{"compound": "C2H6O2N4", "space_group": "P2_1/c", "method": "r2SCAN+rVV10", "energy of formation [eV/atom]": -0.36}
{"compound": "rubidium lithium indium chloride RbLi2InCl6", "space_group": "R-3", "method": "r2SCAN+rVV10", "energy of formation [eV/atom]": -1.91}